Calculated properties

Compound, Symmetry, System, Functional, Result, expt.
2H-molybdenum(IV) selenide, "P6_3/mmc, no. 194", -, r2SCAN+rVV10, formation energy per atom -0.75 eV/atom, "formation enthalpy = -234.4 kJ/mol (298 K, fluorine combustion calorimetry)"
Cs2AcF5, "Pnma, no. 62", -, r2SCAN, atomic volume 22.7 Å3/atom, -
(110) BiMgSbO6 surface, "P4_2nm, no. 102", -, r2SCAN, ionization potential 7.66 eV, -
ScHf3C4, "I4/m, no. 87", -, r2SCAN, G 159 GPa; Young's modulus of elasticity 385 GPa, -
PtAlSi, F-43m, -, r2SCAN, atomic volume 16.2 Å3/atom, -
(100) molybdic anhydride surface, "P2_13, no. 198", on: anion, r2SCAN+U, ΔE_H* (anion site) -0.97 eV, -
(103) CsNaSiAs2 surface, "Fddd, no. 70", -, r2SCAN, specific surface energy 0.27 J/m^2, -
Cd2TeSe, "R3m, no. 160", -, r2SCAN+rVV10, bulk elastic modulus 47 GPa, -